First-principles data

According to HISS+SOC, a free-standing 2D crystal of TiSnPtSe6 (P312) (1L nanosheet) has an ionisation energy of 6.18 eV.

At the TASK level, a thin (110)-oriented layer of MgC2 (thickness ≈ 14 Å, Ge substituted for the outermost C) shows an ionisation energy of 5.51 eV.

According to r²SCAN, the (11-20) facet of Mg2Cd3Te5 (R3m) (slab thickness = 6.9 Å) has an ionisation energy of 5.68 eV.

According to PBEsol+D3, a thin (001)-oriented layer of LiCaAs (thickness ≈ 8 Å, Ba substituted for the outermost Ca) has an ionisation energy of 1.90 eV.

According to LDA, the (010) facet of CdHg2Zn2Se5 (Imm2) (slab thickness = 6.3 Å) has an ionisation energy of 5.33 eV.

According to mBEEF, the (10-10) facet of Pb2CdSe3 (P-3m1) (slab thickness = 3.6 Å) has an ionisation energy of 4.79 eV.

At the HISS level, the (110) facet of Sc4GeO8 (C2/m) (slab thickness = 8.9 Å) shows an ionisation energy of 7.00 eV.

At the GGA-PBEsol level, a free-standing 2D crystal of Pd2Se3 shows an ionisation energy of 4.65 eV.